PBEsol gives CsCuO2 [Cmcm] a wavenumber of the lowest-lying optical phonon at the Brillouin zone centre (negative if imaginary) of 54.75 cm^-1. SevenNet-0+D3(BJ) (machine-learned potential) gives BaInAs [P3m1] a wavenumber of the lowest-lying optical phonon at the Brillouin zone centre (negative if imaginary) of 74.49 cm^-1. rigid-ion Morse (force field) predicts that B4 MgO (-1.6% uniaxial strain along [1-100]) has a wavenumber of the lowest-lying optical phonon at the Brillouin zone centre (negative if imaginary) of 150.7 cm^-1. PBEsol predicts that GeSiO4 [I41/amd] has a wavenumber of the lowest-lying optical phonon at the Brillouin zone centre (negative if imaginary) of -133.5 cm^-1, a relative permittivity εr (electronic contribution, averaged over directions) of 4.173, a zero-frequency electronic refractive index (directional average) of 2.043 and a birefringence (ne − no) of 0.006. PET-MAD-S 1.6+D3(BJ) (machine-learned potential) gives Ru4GeSi3 [R3] (+2.4% biaxial strain in the (11-20) plane) a wavenumber of the lowest-lying optical phonon at the Brillouin zone centre (negative if imaginary) of 122.6 cm^-1. PBEsol predicts that a 2D sheet of FeSe (+1% biaxial strain in its plane) (remark: doubtful) has a wavenumber of the lowest-lying optical phonon at the Brillouin zone centre (negative if imaginary) of 148.5 cm^-1. SevenNet-l3i5 (machine-learned potential) gives hcp Co [P63/mmc] (-4.5% biaxial strain in the (0001) plane, other dimensions held) a wavenumber of the lowest-lying optical phonon at the Brillouin zone centre (negative if imaginary) of 158.5 cm^-1. PBE predicts that In3GaP4 [P-43m] has a wavenumber of the lowest-lying optical phonon at the Brillouin zone centre (negative if imaginary) of 66.64 cm^-1. GFN1-xTB (tight binding) gives Ti2CN [P4/mmm] (+1.6% uniaxial strain along [100], other dimensions held) a wavenumber of the lowest-lying optical phonon at the Brillouin zone centre (negative if imaginary) of 222.5 cm^-1. CHGNet 0.3.0 (machine-learned potential) predicts that Ba2BiSbO6 [P4/mmm] has a wavenumber of the lowest-lying optical phonon at the Brillouin zone centre (negative if imaginary) of -194.0 cm^-1. LDA gives Al2AsSb [R3m] a wavenumber of the lowest-lying optical phonon at the Brillouin zone centre (negative if imaginary) of 58.88 cm^-1. PET-OMAD-S (machine-learned potential) predicts that tetragonal BaTiO3 [P4mm] (at 2 GPa) has a wavenumber of the lowest-lying optical phonon at the Brillouin zone centre (negative if imaginary) of -107.9 cm^-1.